DFT results

DFT-HSE06 run on Ba5Sr2Nb3O15 (space group I4) finished: maximum absolute site-projected moment within O spheres = 0.31 μ_B